| Formula | Space group | Theory | Result |
|---|---|---|---|
| VZrCN | #160 | DFT (PBEsol) | elastic constant C13 171.2 GPa; elastic constant C33 503.8 GPa; elastic constant C44 202.2 GPa; Poisson's ratio (Hill average) 0.231; longitudinal speed of sound in a polycrystal 8.803 km/s; transverse speed of sound in a polycrystal 5.207 km/s |
| Nb-V-Zn compound Nb<sub>2</sub>VZn | #123 | DFT (PBEsol) | elastic constant C13 140.6 GPa; elastic constant C33 204.2 GPa; elastic constant C44 38.09 GPa; Poisson's ratio (Hill average) 0.386; longitudinal speed of sound in a polycrystal 5.304 km/s; transverse speed of sound in a polycrystal 2.286 km/s |
| Pd-Co-Au compound Pd<sub>2</sub>CoAu | #123 | HSE06 hybrid DFT | elastic constant C13 137.1 GPa; elastic constant C33 143.3 GPa; elastic constant C44 57.90 GPa; largest spin moment on one atom 2.441 μB; Poisson's ratio (Hill average) 0.422; longitudinal speed of sound in a polycrystal 3.501 km/s |
| Cd<sub>2</sub>YSbO<sub>6</sub> | #146 | DFT (PBEsol) | elastic constant C13 108.0 GPa; elastic constant C33 184.9 GPa; elastic constant C44 70.38 GPa; Poisson's ratio (Hill average) 0.315; longitudinal speed of sound in a polycrystal 5.987 km/s; transverse speed of sound in a polycrystal 3.109 km/s |
| ScCd2 | P6/mmm | DFT (PBEsol) | elastic constant C13 39.84 GPa; elastic constant C33 105.7 GPa; elastic constant C44 30.39 GPa; Poisson's ratio (Hill average) 0.274; longitudinal speed of sound in a polycrystal 4.176 km/s; transverse speed of sound in a polycrystal 2.329 km/s |
| Au-Pt-Sn compound AuPt<sub>2</sub>Sn | #123 | HSE06 hybrid DFT | elastic constant C13 164.6 GPa; elastic constant C33 243.6 GPa; elastic constant C44 23.37 GPa; Poisson's ratio (Hill average) 0.422; longitudinal speed of sound in a polycrystal 3.645 km/s; transverse speed of sound in a polycrystal 1.336 km/s |
| TaPd | P4/mmm | DFT (PBEsol) | elastic constant C13 163.8 GPa; elastic constant C33 371.6 GPa; elastic constant C44 129.0 GPa; Poisson's ratio (Hill average) 0.334; longitudinal speed of sound in a polycrystal 4.778 km/s; transverse speed of sound in a polycrystal 2.385 km/s |
| VRh | P4/mmm | DFT (PBEsol) | elastic constant C13 191.3 GPa; elastic constant C33 406.8 GPa; elastic constant C44 136.4 GPa; Poisson's ratio (Hill average) 0.316; longitudinal speed of sound in a polycrystal 6.465 km/s; transverse speed of sound in a polycrystal 3.356 km/s |
| SrPb2SnTe4 | P4/mmm | HSE06 hybrid DFT | elastic constant C13 7.55 GPa; elastic constant C33 102.2 GPa; elastic constant C44 12.86 GPa; Poisson's ratio (Hill average) 0.252; longitudinal speed of sound in a polycrystal 3.261 km/s; transverse speed of sound in a polycrystal 1.877 km/s |
| ordered Ga<sub>0.4</sub>Al<sub>0.6</sub>N | #160 | DFT (PBEsol) | elastic constant C13 84.38 GPa; elastic constant C33 420.0 GPa; elastic constant C44 97.39 GPa; Poisson's ratio (Hill average) 0.258; Vickers hardness (empirical estimate) 17.12 GPa; longitudinal speed of sound in a polycrystal 8.842 km/s |
| scandium indium aluminum nitride (Sc<sub>2</sub>InAl<sub>3</sub>N<sub>6</sub>) | #164 | DFT (PBEsol) | elastic constant C13 94.44 GPa; elastic constant C33 497.8 GPa; elastic constant C44 136.6 GPa; Poisson's ratio (Hill average) 0.226; longitudinal speed of sound in a polycrystal 9.149 km/s; transverse speed of sound in a polycrystal 5.442 km/s |
| potassium indium selenide (KInSe<sub>2</sub>) | #119 | DFT (PBEsol) | elastic constant C13 16.57 GPa; elastic constant C33 50.48 GPa; elastic constant C44 10.59 GPa; Poisson's ratio (Hill average) 0.311; longitudinal speed of sound in a polycrystal 3.244 km/s; transverse speed of sound in a polycrystal 1.699 km/s |